Formula, Space group, Functional, Remark, Lowest optical phonon at the zone centre (negative if imaginary) [cm⁻¹]
Fe5Pt4Ni, Pmmm, EAM (force field), -, 27.53
MgLaCuP2, P3m1, GGA-PBEsol, -, 101.9
VCr2Pt8, Immm, GGA-PBEsol, -, 64.45
GeSbSe, C2/m, MACE-MPA-0+D3(BJ) (machine-learned potential), -, 37.04
RhCo3Ni2, P3m1, GGA-PBEsol, -, 74.15
K3Sb2, C2/c, PET-OMAD-S (machine-learned potential), -, 36.14
Fe7Ni3, C2/m, EAM (force field), -, 64.31
Mn5Co, Cmmm, MEAM (force field), -, 127.9
In4AlP2Sb3, C2, GGA-PBEsol, -, 51.70
TiTaZnC, R3m, SevenNet-0 (machine-learned potential), -, 87.54
TaOsSb, F-43m, PET-MAD-S 1.6+D3(BJ) (machine-learned potential), -, 176.8
Ca2AlSi, Amm2, DFT-LDA, -, 152.5
FeCo6Ga3, P21/m, GGA-PBEsol, -, 100.6
BaReF6, R-3m, SevenNet-0 (machine-learned potential), -, -47.92
Fe3RhCo2, P4/mmm, PET-OMat-S (machine-learned potential), -, 118.0
AgNi2GaF8, Cmmm, SevenNet-0 (machine-learned potential), -, 56.74
Hf2WTiO8, Immm, GGA-PBEsol, -, -36.47
CaInClBr2, Cmcm, GGA-PBEsol, -, 33.75
ZrW4Mo5, P4/mmm, GGA-PBEsol, -, 53.31
La2CoAg, P2_1/m, PET-OMat-S (machine-learned potential), doubtful: it relaxed to a cell whose proportions differ from the given one's by over 8%, 38.29
Fe2PtPdNi2, P4/mmm, GGA-PBEsol, -, 77.45
CoNi3Cu2, Pmn2_1, PET-OMat-S (machine-learned potential), -, 60.03
Ni5Al, Pmmn, MEAM (force field), doubtful: it relaxed to a cell whose proportions differ from the given one's by over 8%, 132.2
KTlSe3, Cmc21, PET-MAD-S 1.6+D3(BJ) (machine-learned potential), -, 30.79